DFT results

crystal & symmetry & functional & remark & E$_{f}$ [eV/atom] \\
\hline
YSc$_{2}$In$_{2}$N$_{5}$ & R3m, rhombohedral & DFT-PBE & doubtful: it includes the strain energy of another functional's geometry & -1.17 \\
Li2PbIn & Fm-3m & DFT-PBEsol & - & -0.30 \\
SrMgFeH$_{6}$ & F-43m, cubic & SevenNet-0 (machine-learned potential) & - & -0.42 \\
ordered Sn$_{0.5}$Ge$_{0.5}$Sb$_{2}$Te$_{4}$ & Cm, monoclinic & DFT-PBE & - & -0.06 \\